First-principles data

1. Lu2MoO6 in I-42m, Sc dopant on a Lu site (Sc_{Lu}), 1 in 8: DFT-HSE06 cell parameter a 4.001 Å, unit-cell parameter c 15.06 Å, mean distance between the dopant and its 6 nearest neighbours 2.162 Å, per-atom volume change ΔV/V0 -1.397 %
2. Y3RuAl3Sn2(10-10) surface in P-62m, 18.6 Å film: vdW-DF2 (remark: doubtful: it includes the strain energy of another functional's geometry) γ_surf 0.9 J m⁻²
3. Cd3PI3 in Pm, As substituting for P, 1 in 4: TASK calculated widest gap in the density of states around EF 2.505 eV, calculated energy separation between the highest filled and lowest empty states 2.505 eV
4. Mg3BN3 in P4/mmm, (110) surface, 8.7 Å film: optB88-vdW ionization energy 4.0 eV